DFT results

Crystal & Space group & Case & Functional & Remark & Result \\
\hline
Si/Ti-terminated (131) surface of C54-type TiSi$_2$ containing one Ru-on-Ti point defect 4.6 Å deep & - & axes chosen so that a < b < c & r²SCAN+rVV10 on rescaled rev-vdW-DF2 geometries & the same calculation in rev-vdW-DF2 missed its lab check on pure metals & ΔE$_{sub}$ (Ru from Ru(s), Ti to Ti(s)) 0.31 eV \\
4H-SiC & - & H–Si complex (H$_\text{i}$–Si$_\text{C}$), 4H polytype, charge 0, spin 1/2, on the hexagonal site of C, about Cs symmetry, nucleus: Si with 3 C at 1.85 to 1.88 Å and 1 Si at 2.19 Å, 3.81 Å from the atom with the most spin & PBEsol on HSE06 geometries & this charge is never the stable one; the isotropic part lacks core polarization & A$_{iso}$(²⁹Si) -122 MHz; axial component b of the ²⁹Si hyperfine tensor (A∥ = a + 2b) -21.1 MHz \\
gas-phase dissociation IrCp(thf)⁺ → Ir(thf) + Cp⁺ & - & thf: tetrahydrofuran & ωB97M-V//ωB97X-D3(BJ) & not checked against measurements; includes a large, rough spin-orbit shift; a ground state's spin is unsure & reaction energy for dissociation at 0 K 6.56 eV \\
bare Mo(110) & - & surface Mo atom (bonded to 10 Mo, and to 2 C of the adsorbate; 0.2 Å above the adsorbate-free surface's top heavy atom) beside intact adsorbed pyrrole, coverage 0.89 per nm² & PBEsol ΔSCF on r²SCAN+rVV10 geometries & its lab check passed, but had no case like this & E$_B$(Mo 3d5/2) (E$_F$ = 0, calibrated to one experimental line) 227.95 eV; Mo 3d5/2 BE shift from the substrate signal 0.05 eV \\
(110) face of rutile TiO$_2$ without adsorbates & - & etch step SF4(g) → F (on 1 Ti) + SF3 (on 1 O) (SF4 breaking its S-F bond), periodic surface cell, 1.15 nm² in area & RPBE//r²SCAN+rVV10 & not checked against measurements; sensitive to the slab's thickness & adsorption energy before reaction (negative if bound) 0.18 eV; ΔE$_{rxn}$ (separated reactants → product) -0.54 eV \\
bare Cu(111) surface & - & dichlorobis(cyclopentadienyl)hafnium adsorbed on a full inhibitor layer of butanethiol (bound by BuSH → C4H9S* + ½ H2; 6.1 per nm²), 1.48 nm² of surface per supercell & transition-state theory on optB88-vdW//r²SCAN+rVV10 & not checked against measurements; with estimated vibrations & log10 k$_{des}$ (k$_{des}$ in s⁻¹) for desorption of the intact molecule at 150 °C 11.2; log10 k$_{des}$ (k$_{des}$ in s⁻¹) for desorption of the intact molecule at 250 °C 12.5 \\
Zr & P6$_3$/mmc & Ag_Zr at the (0001) I2 stacking fault & PBEsol on r²SCAN geometries & not checked against measurements & E$_{seg}$ at the site nearest the fault plane, negative for binding 0.005 eV; E$_{seg}$ at the most stable site near the fault, negative for binding -0.114 eV \\
gaseous ZrCl(OMe)3⁺ & - & doublet, cation of: chlorotrimethoxozirconium & ωB97X-D3(BJ) & - & ∠(O–Zr–O)_max 115 deg \\